Calculated properties

compound	symmetry	case	method	remark	result
germanium-III	-	substitutional Br (site 1 of 2), site fraction 1/48	MACE-MPA-0 (machine-learned potential)	-	ΔE_sub 0.01 eV
VMo3S6Se2	No. 156	neutral interstitial O atom, 36-atom supercell, referenced to the pure elements	r2SCAN meta-GGA	doubtful: it includes the strain energy of another functional's geometry	energy of formation -0.55 eV
pyrite-type GeN2 (110)	-	5.0 Å slab	TPSS	doubtful: it includes the strain energy of another functional's geometry	surface energy γ 2.27 J/m2
PtCo4Ti	No. 216	neutral vacancy on the Pt sublattice, 24-atom supercell, referenced to the pure elements	GGA-PBEsol	doubtful	energy of formation 3.30 eV
FeMnSr2O6	No. 123	neutral antisite Mn on the Fe sublattice, 40-atom supercell	OFR2	-	DOS within ~0.4 eV of E_F 0.241 states/eV per atom; spin polarization near E_F 24.10 %; total spin moment per cell 26.53 μB; maximum local spin moment 2.985 μB
PdTeI (001)	No. 131	11.2 Å slab	HSE06 hybrid DFT	-	calculated minimum direct energy gap 0.544 eV
Zn5Pd6Mg (010)	No. 65	18.4 Å slab	r2SCAN meta-GGA	-	calculated band gap 0.00 eV
Pb2AlNaO6	No. 146	neutral vacancy on the Pb sublattice (site 1 of 2), 40-atom supercell, referenced to the pure elements	DFT-LDA	doubtful: it includes the strain energy of another functional's geometry	energy of formation 8.71 eV
Nb3Hf5CN7	No. 6	neutral vacancy on the Nb sublattice (site 2 of 3), 32-atom supercell, referenced to the pure elements	GGA-PBEsol	-	energy of formation 2.38 eV
GdSeO3Cl (010)	No. 62	7.0 Å slab	GGA-PBEsol	-	mean nearest-neighbour distance 1.966 Å; separation of the film's two opposite outermost atomic planes 6.030 Å; minimum atomic pair distance r_min 1.697 Å
Zn3HgCd2S6	No. 156	Cl atom occupying a S lattice site (next to 1 Hg and 3 Zn), site fraction 1/18	HSE06 hybrid DFT	-	calculated widest band gap in the vicinity of the Fermi level 1.585 eV; calculated HOMO-LUMO energy gap ΔE_HL 0.000 eV
fluorite-type cobalt disilicide	-	Ti atom occupying a Si lattice site, site fraction 1/16	GGA-PBEsol	-	ΔE_sub 0.02 eV
MoTiN (100)	No. 129	7.6 Å slab	DFT-LDA	doubtful: it includes the strain energy of another functional's geometry	surface energy γ 3.03 J/m2
B2PSb (11-20)	No. 160	10.4 Å slab	vdW-DF-cx	-	ionization energy 4.72 eV
ZnCdMg2Se4	No. 156	-	r2SCAN+rVV10	-	calculated widest band gap in the vicinity of the Fermi level 1.817 eV; calculated HOMO-LUMO energy gap ΔE_HL 1.817 eV
ScAl3Te6	R3	-	GGA-PBEsol	-	atomic volume 27.0 Å³ per atom
CuNb2C MAX phase	-	-	GGA-PBEsol	without LO-TO splitting	top zone-centre optical mode 657 cm-1
PdHf2Si2	No. 71	-	GGA-PBEsol	-	lowest Γ-point phonon frequency excluding acoustic modes (imaginary reported as negative) 116.6 cm-1
Ga2Ti5C3	No. 166	neutral antisite Ga on the C sublattice (site 2 of 2), 40-atom supercell, referenced to the pure elements	r2SCAN meta-GGA	-	energy of formation 5.29 eV
Ga2SiSe (110)	No. 122	6.0 Å slab	r2SCAN+rVV10	-	surface energy γ 0.89 J/m2
Sn3Cu2Au	No. 148	-	GGA-PBEsol	-	DOS within ~0.4 eV of E_F 0.327 states/eV per atom
Sn4RhLa2 (110)	No. 38	4.8 Å slab	GGA-PBEsol	-	surface energy γ 0.98 J/m2
AlGa2Y6	No. 189	-	GGA-PBEsol	-	atomic volume 25.8 Å³ per atom
AgOF (010)	No. 12	4.8 Å slab	r2SCAN meta-GGA	-	mean nearest-neighbour distance 1.882 Å; separation of the film's two opposite outermost atomic planes 2.645 Å; minimum atomic pair distance r_min 1.265 Å